Calculated properties

Within PBE0-D3(BJ) on r2SCAN+rVV10 geometries, one He atom in amorphous HfO2 (at one cell's bottleneck, in a ring of 5 Hf and 5 O atoms, centred 0.93 Å from the nearest atom of the undisturbed glass, closest contact He to Hf 1.95 Å) (remark: not checked against measurements; a learned potential made the glass; bonds of the glass change) is found to have an activation energy for permeation, from the gas phase to the top of the easiest path through the glass of 1.18 eV and a diffusion activation energy ED (maximum along the most favourable pathway through the glass, measured from the most stable site) of 0.97 eV.
An ordered monolayer of the silanetriol C12H12O3Si (O-H* + R-Si(OH)3 → O-Si(OH)2R* + H2O, R = biphenyl-4-yl) on (101) face of α-cristobalite (SiO2) bearing 4.9 single silanol groups per square nanometre (2.45 molecules/nm², 1 per cell) was studied in BEEF-vdW on rev-vdW-DF2 geometries (remark: this kind of calculation missed its lab check; such changes were mostly too negative; the silanes aren't cross-linked), where its ΔΦ (vacuum level shift, no band bending) equals -1.81 eV.
Within HSE06 on r2SCAN geometries, an In atom (bonded to 5 O; to 4 O without the defect; 3.30 Å from the defect) at an O vacancy (charge +2; the missing O was bonded to 1 In, 1 Ga and 1 Zn; nearest metals Zn at 2.3 Å, In at 3.3 Å, Ga at 3.3 Å and In at 3.6 Å) in amorphous InGaZnO4 of low density (4.75 g/cm³) (remark: such values missed their lab check, which had only other elements; a learned potential made the glass) is found to have a quadrupole coupling constant C_Q of ¹¹⁵In of -318 MHz.
Within r2SCAN+rVV10, HNEt2 adsorbed on bare α-Al2O3(0001) (molecularly adsorbed at 0.73 per nm²) is found to have an E_ads (negative for stable adsorption) of -2.29 eV.
Within RPBE ΔSCF on r2SCAN+rVV10 geometries, a Si atom (in C3H7ClSi; bonded to C and Cl, and to O and Ru of the surface) of reacted Si(nPr)Cl3 (split into C3H7ClSi (on O and Ru) and 2 × Cl (on Ru)) on Ru(0001) with one hcp-bound O atom per four top-layer Ru atoms (2×2 periodicity) (θ = 0.99 nm⁻²) (remark: not checked against measurements; other products may be lower) is found to have a core-level Si 2p3/2 binding-energy shift (relative to Si bonded to C and 3 Cl in gaseous Si(nPr)Cl3, after adding the adsorbate-free surface's work function) of -3.41 eV.
The recoil ejection of SiF from the surface of clean Si(100)-p(2×2) buckled-dimer surface after addition of 1.7 F atoms per nm² (recoil: 8.285 eV to whole SiF, direction: outward normal, Si-Si bonds to surface: 3, depth of group's Si below highest atom: 1.51 Å, cell: 1.18 nm², temperature: 0 K, one trajectory) was studied in r2SCAN molecular dynamics, where its SiF kinetic energy perpendicular to the surface at 9.08 fs equals 7.31 eV, its SiF kinetic energy perpendicular to the surface at 19.01 fs equals 5.24 eV, its SiF kinetic energy perpendicular to the surface at 30.87 fs equals 3.51 eV, its SiF kinetic energy perpendicular to the surface at 45.36 fs equals 2.68 eV, its SiF kinetic energy perpendicular to the surface at 61.03 fs equals 2.11 eV and its SiF kinetic energy perpendicular to the surface at 80.77 fs equals 1.55 eV.
Within rev-vdW-DF2, the reaction CH3CN* + O* → CH2CN* + OH* on the Mo(110) surface (remark: this method missed its lab check) is found to have an E_act vs. separately adsorbed reactants of 1.86 eV.
Within ωB97M-V/SMD//B3LYP-D4, the transition state in the aqueous cleavage of the Ge-Si bond of Ge(OSiH3)3-SiH3 (a cluster model of SiGe under its native oxide) by water (3 further explicit waters, in pure water, direct path with no adduct; at this point: Ge-O forms, Ge-Si breaks and H transfer) is found to have a bond order (Wiberg) of the Ge–Si linkage to the departing fragment of 0.12, an IAO partial charge of the central Ge of 1.74 e, an IAO partial charge of the leaving silicon atom of -0.26 e and a bond order (Wiberg) of the nascent Ge–O bond of 0.73.